DFT results

Compound & Symmetry & System & Theory & Result \\
\hline
ordered ZnS₀.₂₅Se₀.₇₅ & P3m1 & at p = 4.5 GPa & Stillinger-Weber (force field) & lowest zone-centre optic mode frequency (negative when imaginary) 58.41 cm-1 \\
YSc₂InN & P4/mmm & under uniaxial strain of +1.5% in the [110] direction & r2SCAN & lowest zone-centre optic mode frequency (negative when imaginary) 111.9 cm-1 \\
PtPd2 & P-3m1 & - & SevenNet-0 (machine-learned potential) & lowest zone-centre optic mode frequency (negative when imaginary) 58.09 cm-1 \\
LiTaN₂ & I4̄2d & - & r2SCAN & lowest zone-centre optic mode frequency (negative when imaginary) 182.9 cm-1; average ε∞ 5.718; long-wavelength index of refraction (isotropic average) 2.391; birefringence n∥ − n⊥ relative to the optic axis 0.259 \\